DFT results

Task: estimate the PET-MAD-S 1.6 (machine-learned potential) result for a neutral Pt vacancy (next to 4 Ir and 8 Pt) in Ir4Pt5 (I4/mmm) (27-atom cell, Ir-rich).
Answer: defect formation energy 1.22 eV

Q: What does DFT-LDA give for a neutral P vacancy (site 1 of 6) in AlGa2In3P6 (No. 6) (24-atom cell, from the pure elements) (remark: doubtful: it includes the strain energy of another functional's geometry)?
A: The defect formation energy is 2.84 eV.

Q: What does HSE06 hybrid DFT give for a neutral Ag-on-La antisite (14-fold site) in La5Ag2In (I4/mcm) (32-atom cell, from the pure elements) (remark: doubtful: it includes the strain energy of another functional's geometry)?
A: The defect formation energy is -0.03 eV.

Q: What does SevenNet-0 (machine-learned potential) give for neutral antisite Sn on the Al sublattice in Al2SnO4 (No. 40) (42-atom cell, from the pure elements)?
A: The defect formation energy is 4.97 eV.